monoclinic Ag₂SeO₃ in #14, point defect Sb_Se, 1/8 substitution by r2SCAN (remark: doubtful: two programs disagree under PBEsol) => energy of substitution -0.07 eV
TiSn₂S₆, point defect Nb_Ti in a sheet, 1/4 substitution by TM => work function 6.07 eV
PdRh2S4 in I41/amd by PBEsol => density of states within about 0.4 eV of the Fermi energy 0.577 states/eV per atom
tetragonal IrNiCuAl₃ in #99 by r2SCAN => cell volume per atom 12.7 Å3/atom
RuSb in Pnma, (010) surface, 9.5 Å film by rev-vdW-DF2 (remark: doubtful: it includes the strain energy of another functional's geometry) => E_surf 1.74 J/m^2
monoclinic Ca₂Hf₃O₈ (110) in #12, 10.9 Å thick film by r2SCAN => CBM depth below vacuum 1.88 eV
monoclinic HgGa₂Se₂ (010) in #12, 3.7 Å thick film by r2SCAN => CBM depth below vacuum 3.75 eV
tetragonal Au₄Ag₅ (100) in #139, 8.6 Å thick film by MACE-MPA-0 (machine-learned potential) => E_surf 0.88 J/m^2
trigonal Ca₃STe₂ in #164, point defect Oᵢ[0], 24-atom host supercell by PBEsol => maximum host-atom displacement 0.546 angstrom
monoclinic KTcCl₃ in #9, point defect Se_Cl (site 1 of 6), 1/24 substitution by r2SCAN => total spin magnetic moment of the cell 1 μ_B, largest single-site spin moment (m_max) 0.428 μ_B
monoclinic Ag₂Cr₂O₇ in #12, point defect Nb_Cr, 1/6 substitution by r2SCAN (remark: doubtful) => energy of substitution -1.73 eV
tetragonal YScGa in #129, point defect Sm_Y, 1/8 substitution by HISS => spin polarisation in the vicinity of the Fermi level 46.36 %, largest single-site spin moment (m_max) 5.288 μ_B
In3Bi2SbS6 in Cm by HSE06 => computed band gap 1.27 eV
trigonal W₂CrSe₄Te₂ in #156, point defect Te_W[0] (site 2 of 2), 36-atom host supercell by PBEsol (remark: doubtful: the moment doesn't fit the electron count, so bands are partly filled on this k-mesh) => total spin magnetic moment of the cell 0.824 μ_B, largest single-site spin moment (m_max) 0.338 μ_B
tetragonal double perovskite Sr₂ZnWO₆ (100), 11.1 Å thick film by HSE12s => computed minimum vertical band gap 4.180 eV
triclinic SnGe₁₁Si₄ in #1 by HSE06 => computed widest DOS gap near the Fermi level E_F 0.608 eV, computed energy of the lowest unoccupied state relative to the highest occupied state 0.608 eV
monoclinic SrAg₉Zn₃ in #12 by PBEsol (remark: doubtful: it relaxed to a cell whose proportions differ from the given one's by over 8%) => density of states within about 0.4 eV of the Fermi energy 0.339 states/eV per atom
monoclinic Cd₅STe₄ in #8, point defect P_Te (site 4 of 4), 1/12 substitution by PET-MAD-S 1.6 (machine-learned potential) => energy of substitution 1.23 eV
trigonal TiTaC₂ (10-10) in #164, 8.9 Å thick film by LDA => density of states within about 0.2 eV of the Fermi energy 0.333 states/eV per atom
tetragonal RbMgAgTe₂ (100) in #119, 9.0 Å thick film by HSE06 (remark: doubtful: the cells may differ in a second way, such as a distortion that only some of them made, so their differences needn't come from the stated change) => E_surf 0.31 J/m^2
tetragonal K₅AuI₄ (110) in #139, 13.9 Å thick film by LDA => ionization energy 5.39 eV
monoclinic HfAg₄Au₄ in #8 by vdW-DF2 (remark: doubtful: it includes the strain energy of another functional's geometry) => formation energy 0.01 eV per atom
monoclinic Zn₂SnAs₃ in #9, point defect V_Zn[0] (site 1 of 2), 36-atom host supercell by r2SCAN => density of states within about 0.4 eV of the Fermi energy 0.248 states/eV per atom
B-Ta₂O₅ (001), 5.4 Å thick film by HSE06 => E_surf 1.63 J/m^2
Sr2La2CoTe2O12 in R-3 by PBEsol (remark: doubtful: two programs disagree under PBEsol) => magnetic moment per atom 0.16 Bohr magnetons per atom
BaZn2Bi2 in I4/mmm by r2SCAN+D4 => formation energy -0.44 eV per atom
orthorhombic MgPb₂SSe₂ in #44 by HISS => computed minimum vertical band gap 1.886 eV
MnP-type PdGe (110) in #62, 6.1 Å thick film by HSE06 => computed band gap 0.00 eV
tetragonal Sc₅Al₃N₈ in #81, point defect V_Sc[0] (site 2 of 4), 32-atom host supercell by rMS-RPBEl => total spin magnetic moment of the cell 0.999 μ_B, largest single-site spin moment (m_max) 0.155 μ_B
orthorhombic Sc₅Pd₂As in #69, point defect V_Pd[0], 32-atom supercell, elemental reference states by r2SCAN => defect formation energy 2.58 eV
cubic Fe₁₁Si₅ in #221, point defect Cu_Fe (next to 3 Fe and 5 Si), 1/22 substitution by PBEsol => energy of substitution 1.16 eV
orthorhombic Sc₃Se₂S (100) in #71, 5.6 Å thick film by PBEsol => work function 3.08 eV